Calculated properties

Within DFT (PBEsol), PtAg₂ (Cmcm, orthorhombic) is found to have a volume of 16 Å³ per atom.

Within HSE06 hybrid DFT, TiNbSi₂As₂ (P4mm, tetragonal) is found to have a lowest optical phonon at the zone centre (negative if imaginary) of 118.8 cm⁻¹.